First-principles data

Compound & Symmetry & Theory & Mean atomic volume [Å³ per atom] \\
\hline
YRu & Pm-3m & SCAN & 19.4 \\